Simulation summary

At the HSE06 level, W on Ta's site in Ca4Ta2O9 [P21/c] (site 4e at 0.33 0.51 0.16) shows a transition level above valence band (+1/0) of 3.97 eV, a transition level below conduction band (+1/0) of 1.61 eV, a transition level above valence band (0/-1) of 4.60 eV, a transition level below conduction band (0/-1) of 0.98 eV, a transition level above valence band (-1/-2) of 5.10 eV and a transition level below conduction band (-1/-2) of 0.48 eV.